| crystal | case | method | remark | result |
|---|---|---|---|---|
| bilayer of α-In2Se3-type In2S3 (fourfold side down) in AbBcA AbBcA stacking | sites lettered from the bottom, anions in capitals | HSE06-D3(BJ) on r2SCAN+rVV10 geometries | not checked against measurements; a layer's own planes slip at some shifts, so it may keep its form only by symmetry; sensitive to the layer spacing, which this method didn't relax | energy relative to AbBcA BcCaB stacking 134.49 meV per unit cell |
| α-quartz SiO2(0001) with 9.7 geminal silanols per nm² | etch step (*O)2Si(OH)2 + FNO(g) → (*O)2SiF(OH) + OH(NO)(g) (FNO replacing OH), 1.44 nm² cell | HSE06-D3(BJ)//r2SCAN+rVV10 | not checked against measurements | adsorption energy of the reactant in the initial state, negative when bound -0.19 eV; energy change of reaction, separated reactants to products after desorption -0.26 eV; reaction energy from the separated reactants to the separated products, at the best site found -0.35 eV; E(adsorbed products) − E(separated reactants) -0.62 eV; desorption energy of the product molecule 0.36 eV |